DFT results

Task: estimate the TASK result for a near-interfacial N-vacancy defect in a stack of hexagonal BN on single-layer MoS2 (1.8 Å into the h-BN from interface 1) (remark: one site in one model; shallow levels aren't counted; includes a wider rearrangement of the stack).
Answer: lowest-energy charge state throughout the monolayer MoS2 gap 1 e

Q: What does HSE06+D3(BJ) give for an O dangling bond (backed by one Si) with added H near the interface of amorphous SiO2 on monolayer MoS2 (0.7 Å into the amorphous SiO2 from interface 2) (remark: one site in one model; shallow levels aren't counted; a lower structure may be missing)?
A: The lowest-energy charge state throughout the monolayer MoS2 gap is 0.00 e.

Q: What does r²SCAN+rVV10 give for interstitial hydrogen close to the interface of a-Al2O3 on 1L MoS2 (depth 0.3 Å in 1L-MoS2 (from interface 2), 1 O neighbours at q = +1, 1 S neighbours at q = -1) (remark: one site in one model; shallow levels aren't counted; includes a wider rearrangement of the stack; its depth differs with its charge)?
A: The lowest-energy charge state throughout the monolayer MoS2 gap is 1 e.